Simulation summary

reaction ScI* + H* → Sc* + HI* on Sc/Si-terminated ScSi(010) (axes c < a < b) by r2SCAN+rVV10//rev-vdW-DF2 (remark: the same calculation in rev-vdW-DF2 missed its lab check; a lower minimum lies just before the saddle; the saddle is mainly another motion than the bond's breaking) => activation barrier from reactants adsorbed at infinite separation 3.20 eV
gaseous TiCl2(NEtMe), name: dichloro(ethylmethylamido)titanium by binary-encounter-Bethe (BEB) theory on G0W0 levels//ωB97X-D3(BJ) (remark: not checked against measurements) => total ionization cross section at an incident electron energy of 10 eV 0.153 Å², total ionization cross section at an incident electron energy of 12 eV 0.671 Å², total ionization cross section at an incident electron energy of 15 eV 3.25 Å², total ionization cross section at an incident electron energy of 20 eV 8.22 Å², total ionization cross section at an incident electron energy of 30 eV 15.1 Å², total ionization cross section at an incident electron energy of 50 eV 20.6 Å²
bare θ-TaN(0001), ending in Ta, C atom (in C4H12NSi; bonded to 3 H and N; one of 2 alike) of reacted SiMe3(NMe2) (split into C4H12NSi (on Ta), CH2 (on Ta) and H (on Ta)), coverage 1.12 per nm² by r2SCAN on r2SCAN+rVV10 geometries (remark: the surface is metastable, as it has a lower form; other products may be lower) => ground-state Bader charge of C 0.31 e, net Bader charge of the core-ionized carbon atom, core-hole charge included -0.80 e, extra electrons in the adsorbate's Bader volumes with the core hole relative to the ground state (overestimate of charge transfer) 0.60, range (max − min) of C 1s shifts over like atoms in the initial-state approximation 0.17 eV
silicon on the hafnium site near the interface of a-HfO2 on a-SiO2, 0.3 Å into the amorphous HfO2 from interface 2, at a site bonded to 7 O by DFT-HSE06 (remark: one site in one model; this method missed its lab check) => isotropic hyperfine coupling constant A_iso of the 177Hf nucleus with the most spin density, charge state -1 -33.0 MHz
Cu substituting for Si at the B20 CoSi(001)/O-terminated α-quartz SiO2(0001) coincidence interface, substituting on the most open Si site, one solute atom per 1.54 nm², matched at 8:7 surface cells, rotated by 0°, SiO2 strained by 2.9% and 1.8% by DFT-r2SCAN (remark: not checked against measurements; an idealized interface, with no sites tried inside the SiO2; the partner has distorted; r2SCAN probably overstates its magnetism; the host has moments that may be an artifact; the interface was relaxed in a higher electronic state) => E_seg relative to a substitutional site in bulk CoSi (negative if bound) -0.88 eV
ordered Mg0.5Zn0.5Se (P-4m2), Ca substitutional on Zn, an ordered alloy, with the pure elements as reservoirs by r2SCAN+rVV10 with HSE06 band edges (remark: not converged with the cell's size; not checked against measurements) => formation energy (EF = Eg/2) -1.98 eV, favoured charge state with the Fermi energy at the middle of the band gap 0.00 e
rock salt-type Al0.75Sc0.25N:Ca,Si (2.08% Ca, 2.08% Si, relative to all cations), stress-free, one quasi-random Al34Sc12SiCaN48 cell by r2SCAN+rVV10 => effective coordination number of aluminum 5.8, average bond length of Al 2.059 Å, effective coordination number of scandium 5.9, average bond length of Sc 2.156 Å, effective coordination number of calcium 5.9, average bond length of Ca 2.223 Å
magnesia, Ti substitutional on Mg next to a Sc substitutional on Mg, charge +1, spin 1, about C2v symmetry, nucleus: Ti with 6 O at 2.13 to 2.16 Å, part of the defect and with the most spin by PBEsol on HSE06 geometries (remark: transition-metal guests' couplings missed their lab check; much of the isotropic part may be the PAW potential's error; the orbital term is left out, and may be large) => isotropic hyperfine parameter a for ⁴⁷Ti 26.4 MHz
monoclinic hafnia, Sn substitutional on Hf next to a Si substitutional on Hf, charge -1, spin 1/2, about C1 symmetry, nucleus: Hf with 7 O at 2.05 to 2.26 Å, 4.02 Å from the atom with the most spin by DFT-HSE06 (remark: this charge is never the stable one; the isotropic part lacks core polarization) => principal component of A(¹⁷⁷Hf) with the smallest absolute value 8.79 MHz, intermediate-magnitude principal value of the ¹⁷⁷Hf hyperfine tensor 9.13 MHz, principal component of A(¹⁷⁷Hf) with the largest absolute value 12.5 MHz
amorphous indium gallium zinc oxide with an atomic ratio of In:Ga:Zn = 10:1:1, In atom (bonded to 4 O; 3.79 Å from the defect) at interstitial H (charge +1; as a hydroxyl; nearest metals In at 2.4 Å, In at 2.6 Å, In at 2.7 Å, In at 2.8 Å and In at 3.1 Å) by LAK on r2SCAN geometries (remark: such values missed their lab check, which had only other elements; a learned potential made the glass) => C_Q(¹¹⁵In) -213 MHz
m-Hf0.5Zr0.5O2 (111) slab in vacuum (P21/c, 6 cation layers), Hf and Zr in alternate planes, bare, doped with 2 La for Hf and 1 O vacancy per 49 Å² cell, dopants in the second cation layer by PBEsol on r2SCAN+rVV10 geometries (remark: the same calculation in r2SCAN+rVV10 missed its lab check) => seg. energy w.r.t. mid-film (negative means favorable) -0.715 eV per La
MgAl2O4 spinel (Fd-3m), interstitial Ti by G0W0 from r2SCAN + r2SCAN relaxation energies (remark: a lower state may be missing; less sure for a partly filled d or f shell; an unsure finite-size correction; the host's gap may be too narrow; not converged with the cell's size; not checked against measurements) => trap level Et − Ev (4+/3+) 3.07 eV